Calculated properties

ScOBr in P4/nmm
functional: HSE06+D3
calculated Eg^dir: 3.60 eV
crystal density: 3.43 g/cm3
energy above the lowest-energy combination of other phases: 204 meV/atom

Na3BS3 (sodium orthothioborate) in C2/c, monoclinic
functional: HSE06
calculated Eg^dir: 3.72 eV